Computed values

We ran r2SCAN+rVV10 on a free-standing (0001) film of 7 cation layers cut from wurtzite (P63mc) ZnO (2×2 cell, with 2 × (OH⁻ added on the positive face and H⁺ added on the negative face), doped with 1 Ca for Zn per 36 Å² cell, dopants in the outermost cation layer at the polarization's negative face) (remark: not checked against measurements) and found that its mean change on doping in the bond vectors of cation layer 7, counted from the polarization's positive face is 0.27 angstrom. When a complex of substitutional S and substitutional S in cubic diamond (C) (charge -1, spin 1/2, about Cs symmetry, nucleus: C with 3 C at 1.50 to 1.52 Å and 1 S at 1.78 Å, 1.78 Å from the atom with the most spin, mean of 2 alike) is calculated with HSE06 hybrid DFT, the A$_{iso}$(¹³C) is 20.1 MHz, the dipolar ¹³C hyperfine coupling constant T (A∥ = a$_{iso}$ + 2T) is 3.54 MHz, the atomic spin population (Voronoi partitioning) is 0.036 electrons, the net s-electron spin within the atom's projector augmented-wave sphere is 0.003 electrons and the PAW-sphere p spin population of the atom is 0.013 electrons. When a Zn atom (bonded to 4 O; to 5 O without the defect; 2.18 Å from the defect) at an O vacancy (charge 0; the missing O was bonded to 2 In and 2 Zn; nearest metals In at 1.5 Å, Zn at 1.8 Å, Zn at 2.2 Å, Ga at 3.0 Å and In at 3.1 Å) in amorphous In-Ga-Zn oxide (In:Ga:Zn = 1:1:4) is calculated with HSE06 on r2SCAN geometries (remark: such values missed their lab check; a learned potential made the glass), the nuclear quadrupole coupling constant C_Q of ⁶⁷Zn is -7.5 MHz. We ran r2SCAN meta-GGA on a Ga atom (bonded to 5 O; 3.04 Å from the defect) at an O vacancy with one H 2.1 Å away (charge -1; as H on metal; the missing O was bonded to 2 In and 1 Ga; the metals nearest to the vacant site are Ga at 1.6 Å, In at 2.0 Å, In at 2.2 Å, In at 3.7 Å and Ga at 3.7 Å) in non-crystalline In-Ga oxide of metal composition In:Ga = 1:1 (remark: not checked against measurements; a learned potential made the glass; it may ionize in a larger cell; metals trap two of the electrons, and in HSE06 such forms are almost never as stable as charge +1; without the cell's charged background, about 0.2 eV higher per unit of positive charge; with the core hole its sign may differ) and found that its ΔE$_{B}$(Ga 1s, initial state) with respect to the pristine-film Ga average is 0.07 eV and its Ga 1s BE shift (initial state only, same atom, defective minus pristine) is -0.04 eV. When tungsten substituting for hafnium near the interface of amorphous HfO$_{2}$ on amorphous SiO$_{2}$ (0.3 Å into the amorphous HfO2 from interface 2, at a site bonded to 7 O) is calculated with HSE06 hybrid DFT (remark: one site in one model; includes a wider rearrangement of the stack; not converged with the cell's size; this method missed its lab check), the -2/-3 CTL referenced to the VBM of amorphous SiO$_{2}$ is 4.83 eV and the E$_{C}$ − E$_{t}$ (-2/-3, a-SiO$_{2}$) is 2.65 eV. When the formation of Ti(GeH$_{2}$Cl)Cl$_{3}$ from TiCl$_{4}$ and GeH$_{2}$ via gas-phase insertion is calculated with ωB97X-D3(BJ) (remark: the bond is only partly broken in the product), the r(Ti···Cl) in the product (cleaved bond) is 2.55 angstrom, the Mayer bond index for the cleaved Ti-Cl bond in the product is 0.50, the length of the newly formed Ti–Ge bond in the product is 2.50 angstrom, the Mayer bond order (MBO) of the newly formed Ti–Ge bond in the product is 0.90, the length of the newly formed Ge–Cl bond in the product is 2.25 angstrom and the Mayer bond order (MBO) of the newly formed Ge–Cl bond in the product is 0.72. We ran DD-r2SCAN on a complex of an O dopant on a C site and a C-site vacancy in 4H-SiC (on the hexagonal site of C and the quasi-cubic site of C, net spin 0 μB at charge 0 and 1 μB at charge -1, in a metastable form at charge 0) (remark: such values missed their lab check) and found that its free-to-bound emission linewidth at 0 K (hole capture in charge state -1) is 0.39 eV. When HfS$_{2}$, P-3m1 phase, with 11.1% of Hf replaced by Nb (1.7 × 10^21 cm^-3) (bulk layered crystal, periodic array of neutral dopants, at the undoped r2SCAN+rVV10 lattice, no spin-orbit coupling) is calculated with LAK on r2SCAN+rVV10 geometries (remark: not checked against measurements; its carriers are neither clearly free nor bound), the calculated average energy of the second-lowest in-gap majority-spin Nb d state, referenced to the valence band maximum is 1.48 eV, the calculated bottom of the second-lowest majority-spin Nb d level in the gap (above the valence band edge) is 1.25 eV, the calculated top of the second-lowest majority-spin Nb d level in the gap (above the valence band edge) is 1.54 eV, the filling of the second-lowest in-gap Nb d level (majority spin) is 0.0 % and the share on Nb of the second-lowest majority-spin Nb d level in the gap is 60 %. When an In atom (bonded to 6 O at 2.15 to 2.28 Å) in amorphous In-Ga oxide (In:Ga = 1:2) (defect-free, quenched sample 4) is calculated with LAK on r2SCAN geometries (remark: such values missed their lab check, which had only other elements; a learned potential made the glass), the nuclear quadrupole interaction constant C_Q(¹¹⁵In) is -107 MHz. When As on Ga's site next to O on As's site in zinc-blende GaAs (F-43m) (charge 0, spin 1/2, about C3v symmetry, nucleus: As with 4 Ga at 2.45 to 2.48 Å, 8.31 Å from the atom with the most spin, mean of 6 alike) is calculated with DD-PBE0 on HSE06 geometries (remark: this charge is never the stable one; the cell is far too small for this state), the atomic spin population (Voronoi partitioning) is 0.010 electrons. When MgZnO$_{2}$ (Pmc21) with 6.25% of the Zn sites occupied by Al (1.3×10²¹ cm⁻³) (ordered alloy, periodic array of neutral dopants, at the undoped r2SCAN lattice, no spin-orbit coupling) is calculated with LAK on r2SCAN geometries (remark: the same calculation in HSE06 missed its lab check), the E$_{F}$ relative to the VB edge is 3.920 eV, the blue shift of the absorption edge is 1.078 eV, the electron conductivity effective mass is 0.506 m_e and the unscreened free-carrier plasma energy is 1.90 eV. When antipolar Pbca-Hf$_{0.5}$Zr$_{0.5}$O$_{2}$ with 12.5% of the host cations replaced by scandium and 3.12% of the oxygen sites left vacant to compensate (clamped to the polar phase's (111) plane at -2% biaxial strain, in its own lowest orientation, one quasi-random Hf14Zr14Sc4O62 cell) is calculated with DFT (PBEsol) (remark: not checked against measurements; the polar phase is strongly distorted), the energy relative to the polar o-phase (Pca2_1) film is 1.7 meV per formula unit. We ran HSE06 on r2SCAN geometries on a Ga atom (bonded to 4 O; 3.47 Å from the defect) at interstitial H (charge +1; as a hydroxyl; nearest metals Ga at 2.5 Å, Ga at 2.5 Å, Ga at 3.3 Å, Zn at 3.4 Å and Ga at 3.5 Å) in amorphous indium gallium zinc oxide with an atomic ratio of In:Ga:Zn = 1:3:2 (remark: such values missed their lab check; a learned potential made the glass) and found that its quadrupole interaction constant C_Q of the ⁷¹Ga nucleus is 24.1 MHz. When Co at the Cu(111)/Al-terminated wurtzite AlN(0001) coincidence interface (one solute atom per 0.72 nm², matched at 13:9 surface cells, rotated by 13.9°, AlN strained by -2.2% and -2.2%) is calculated with r2SCAN meta-GGA (remark: not checked against measurements; an idealized interface, with no sites tried inside the AlN; the host has moments that may be an artifact; the conductor would break within itself first; includes a transfer of charge that parted faces wouldn't have), the free-surface segregation energy, solute on the AlN fracture surface, referenced to a substitutional site in bulk copper (negative if bound) is 0.51 eV. We ran r2SCAN on r2SCAN+rVV10 geometries on the reaction Si-O + H2S → Si-SH + H-O of one molecule with one Si-O bond in a-Si$_{2}$N$_{2}$O (lowest found in a search over such bonds) (remark: barely checked against measurements; a learned potential made the glass; probably about 0.2 eV too low, to judge by coupled cluster on molecules; the attacked bond doesn't fully break) and found that its energy of the activated complex relative to the free gas and the bare glass is 1.08 eV. When HfCp2Cl2 adsorbed on Si-terminated HfSi(210) (axes b < c < a) is calculated with optB88-vdW//rev-vdW-DF2 (remark: the same calculation in rev-vdW-DF2 missed its lab check), the E$_{ads}$ (negative if bound) is -2.07 eV and the ΔE$_{f}$ [Hf(s), CH$_{4}$(g), HCl(g), H$_{2}$(g) reference] is 4.42 eV. When a missing gallium atom near the interface of amorphous HfO$_{2}$ grown on amorphous InGaZnO$_{4}$ (1.0 Å into the amorphous InGaZnO4 from interface 1) is calculated with r2SCAN meta-GGA (remark: one site in one model; a metastable level in HSE06; the glass itself may hold the carrier; includes a wider rearrangement of the stack; an unsure charge correction; the same calculation in HSE06 missed its lab check), the +3/+2 CTL referenced to the VBM of amorphous InGaZnO$_{4}$ is 0.58 eV. We ran DFT (PBEsol) on the band of the Si-N stretch of NH bonded to Mo and Si (mixed with the Si-N stretch of NH2 bonded to Si; Mo-N stretch of NH bonded to Mo and Si; one mode per cell) at the reacting site after the step N-H* + Mo(NtBu)2(NMe2)2 → N-Mo(NtBu)2(NMe2)* + HNMe2 on β-phase Si$_{3}$N$_{4}$ (0001) surface with areal densities of 6.0 NH$_{2}$/nm² and 6.0 NH/nm² (1.5 nm² cell) (remark: the product may have lower forms) and found that its average length of the stretching bonds is 1.738 angstrom. We ran r2SCAN on HSE06 geometries on P on Si's site in ZrSiO4 (I41/amd) (charge -2, spin 1/2, about C1 symmetry, nucleus: O with 1 Si at 1.66 Å and 2 Zr at 2.08 to 2.31 Å, 2.87 Å from the atom with the most spin) (remark: this charge is never the stable one; the sign means little, as η is near 1) and found that its e²qQ/h for ¹⁷O is 2.83 MHz. When oxygen vacancy in amorphous indium–zinc oxide (In:Zn atomic ratio 2:1) (mean over sites) is calculated with DD-PBE0 + transition-state theory with r2SCAN prefactors (remark: a learned potential made the glass; not checked against measurements), the log10 rate constant (s⁻¹) at 100 °C for the lowest-barrier vacancy migration step, q = +2 is 4.0 and the log10 rate constant (s⁻¹) at 250 °C for the lowest-barrier vacancy migration step, q = +2 is 6.6. When F on O's site next to a vacancy of O in HfO2 (Pca21) (charge 0, spin 1/2, on the O site with 3 Hf at a mean 2.10 Å and the O site with 4 Hf at a mean 2.18 Å, about C1 symmetry, nucleus: O with 3 Hf at 2.03 to 2.12 Å, 4.37 Å from the atom with the most spin) is calculated with DD-PBE0 on HSE06 geometries (remark: the electron may be partly the host's own), the a$_{iso}$(¹⁷O) is -5.97 MHz, the axial component of the ¹⁷O hyperfine tensor, (A∥ − A$_{iso}$)/2 is -1.87 MHz, the e²qQ/h for ¹⁷O is 1.45 MHz and the atomic spin population (Voronoi partitioning) is 0.028 electrons. When a Ga atom (bonded to 6 O; 3.65 Å from the defect) at interstitial H (charge +1; as a hydroxyl; nearest metals Zn at 2.5 Å, Zn at 2.5 Å, In at 2.7 Å, In at 2.7 Å and In at 2.7 Å) in amorphous In-Ga-Zn oxide (In:Ga:Zn = 1:1:2) is calculated with HSE06 on r2SCAN geometries (remark: such values missed their lab check; a learned potential made the glass; includes a lasting rearrangement of the glass), the quadrupole interaction constant C_Q of the ⁷¹Ga nucleus is 13.5 MHz. We ran harmonic transition-state theory on rev-vdW-DF2 on the reaction SiCH3* → CH3* + Si* on Al/Cu-terminated θ-CuAl2(101) (remark: this method missed its lab check on barriers) and found that its log10 of the rate constant of the forward reaction in s⁻¹ at 200 °C is 2.6, its log10 of the rate constant of the forward reaction in s⁻¹ at 300 °C is 4.2, its log10 of the rate constant of the forward reaction in s⁻¹ at 400 °C is 5.4 and its log10 k$_{b}$ (s⁻¹ per site, unit coverages) at 300 °C is 4.7. We ran PBEsol ΔSCF on r2SCAN+rVV10 geometries on an N atom (in H3N2; bonded to 2 H and N, and to Pd of the surface) of the adsorbed product of the step N2H4 → NHNH2* + H* (N2H4 dissociates at a bond to H) on bare Pd(111) (coverage 0.95 per nm²) (remark: not checked against measurements; the product may have lower forms) and found that its vacuum-referenced N 1s binding-energy shift (work function of the adsorbate-free surface added) vs. gas-phase N$_{2}$H$_{4}$ (N bonded to 2 H and N) is -0.33 eV. When a bilayer of GaSe-type GaInS2 (S-Ga-In-S from the bottom) on PtSe2 in AbC BaaB stacking (sites lettered from the bottom, anions in capitals, strained to a common lattice) is calculated with HSE06 on r2SCAN+rVV10 geometries (remark: not checked against measurements), the valence band edge E$_{v}$ relative to the upper vacuum level (at fractional position 0.21 along the line from Γ to K) is -6.481 eV, the share of the VBM partial charge density in layer 1 from the bottom is 71 %, the share of the VBM partial charge density in layer 2 from the bottom is 29 %, the conduction-band minimum E$_{CBM}$ at fractional position 0.44 along Γ→M, with the vacuum level above set to zero is -4.542 eV, the layer 1 character of the conduction-band minimum (bottom layer = 1) is 97 % and the layer 2 character of the conduction-band minimum (bottom layer = 1) is 3 %. We ran RPBE//r2SCAN+rVV10 on the reaction Zn(C2H5)2(g) → ZnC2H5* + C2H5* (dissociative adsorption; ZnC2H5 goes to the In rest atom and C2H5 to the In adatom) at an adatom and the nearest rest atom (bare In and bare In) on In-adatom-stabilized clean InN(0001)-(2×2) surface (1.30 nm² cell) (remark: not checked against measurements; its electronic state is in doubt) and found that its reaction energy relative to the separated reactants is -0.69 eV. When the reaction AlH3(N(CH3)3)* → AlH3* + N(CH3)3* on Rh(111) precovered with 1.9 acac per nm² (1.57 nm² cell, acac: acetylacetonate) is calculated with harmonic transition-state theory on r2SCAN+rVV10//rev-vdW-DF2 (remark: the same calculation in rev-vdW-DF2 missed its lab check on clean surfaces' barriers; it may split as it lands; the barrier may be too high, as the path starts above the reactants' lowest state; only an estimate, as no saddle converged; the slab's lower magnetic state isn't used; may be too fast, as any rise to the separated fragments isn't counted), the log10 of the rate constant of the forward reaction in s⁻¹ at 200 °C is -11.2, the log10 of the rate constant of the forward reaction in s⁻¹ at 300 °C is -7.0 and the log10 of the rate constant of the forward reaction in s⁻¹ at 400 °C is -4.0. We ran DD-PBE0 on HSE06 geometries on a Mo dopant on a Zr site in m-ZrO$_{2}$ (charge +1, spin 1/2, about C1 symmetry, nucleus: Zr with 7 O at 2.03 to 2.28 Å, 3.32 Å from the atom with the most spin) (remark: hardly checked against measurements for such a metal; the isotropic part lacks core polarization) and found that its anisotropic component (A∥ − A$_{iso}$)/2 of the ⁹¹Zr hyperfine tensor is -0.62 MHz. We ran HSE06 on r2SCAN geometries on a Ga atom (bonded to 4 O; 3.32 Å from the defect) at an O vacancy (charge +2; the missing O was bonded to 3 Ga; nearest metals Ga at 1.7 Å, Ga at 2.0 Å, Ga at 2.8 Å, Ga at 3.3 Å and Ga at 3.3 Å) in amorphous Ga2O3 (remark: such values missed their lab check; a learned potential made the glass; includes a lasting rearrangement of the glass) and found that its quadrupole interaction constant C_Q of the ⁷¹Ga nucleus is 11.7 MHz. We ran r2SCAN meta-GGA on argon at the Σ7 (321)[$\bar{1}$11] symmetric tilt grain boundary in body-centered cubic molybdenum (most stable interstitial site, one solute atom per 0.93 nm²) (remark: this method missed its lab check) and found that its E$_{seg}$ vs. substitutional solute in bulk Mo (E$_{seg}$ < 0: segregation favored) is -1.03 eV. We ran optB88-vdW//rev-vdW-DF2 on RuCl2(CO)3* → RuCl(CO)3* + Cl* on Ru/Si-terminated RuSi(110) (CsCl-type) with 14.4 Si per nm² already adsorbed (lateral cell area: 0.97 nm²) (remark: the same calculation in rev-vdW-DF2 missed its lab check on clean surfaces' barriers; the surface itself rearranges) and found that its forward activation barrier from the adsorbed reactant is 0.60 eV, its transition-state energy referenced to the vapour-phase reactant is -1.97 eV and its ΔΔE_TS (covered − clean, each vs. gas phase) is 0.85 eV. When a complex of substitutional S and substitutional Si in Ge-I (at the measured lattice, charge +1, spin 1/2, about Cs symmetry, nucleus: Ge with 3 Ge at 2.42 Å, with the most spin) is calculated with PBEsol on HSE06 geometries (remark: the isotropic part lacks core polarization), the isotropic ⁷³Ge hyperfine constant is -65.7 MHz and the ⁷³Ge anisotropic hf coupling A$_{aniso}$ (A∥ = A$_{iso}$ + 2A_aniso) is -14.8 MHz.